Calculated properties

Compound  Method  Remark  Thermodynamic threshold energy at 0 K [eV]
gas-phase dissociative ionization e⁻ + BH(NMe3) → BH⁺ + NMe3 + 2 e⁻  B2GP-PLYP-D3(BJ)//ωB97X-D3(BJ)  not checked against measurements; a ground state's spin is unsure  10.59
the gas-phase ion-pair formation e⁻ + ZrCl(OH) → Zr(OH)⁺ + Cl⁻ + e⁻  PBE0-D3(BJ)//ωB97X-D3(BJ)  not checked against measurements; a ground state's spin is unsure  7.83
gas-phase dissociative electron attachment e⁻ + SnMe3(NHtBu) → SnMe2(NHtBu) + CH3⁻  B2GP-PLYP-D3(BJ)//ωB97X-D3(BJ)  not checked against measurements  2.83
appearance of Br⁺ from gaseous InCl<sub>2</sub>Br under electron impact (co-products: InCl<sub>2</sub> + 2 e⁻)  CCSD(T)//ωB97X-D3(BJ)  not checked against measurements  14.86
appearance of Cl⁺ from gaseous TaCl<sub>4</sub>(OSiH<sub>3</sub>) under electron impact (co-products: TaCl<sub>3</sub>(OSiH<sub>3</sub>) + 2 e⁻)  PBE0-D3(BJ)//ωB97X-D3(BJ)  not checked against measurements  16.84
non-resonant production of the Ni⁺/S⁻ ion pair by electron impact on gaseous NiS  B2GP-PLYP-D3(BJ)//ωB97X-D3(BJ)  not checked against measurements  8.77
dissociative ionization of gas-phase RuO<sub>3</sub> by electron impact to give RuO<sub>2</sub>⁺ + O + 2e⁻  CCSD(T)//ωB97X-D3(BJ)  not checked against measurements; some of this molecule's thresholds have a large triples correction  14.41
gas-phase negative ion formation via e⁻ + CH<sub>2</sub>ClI → CHClI⁻ + H  ωB97M-V//ωB97X-D3(BJ)  not checked against measurements  2.42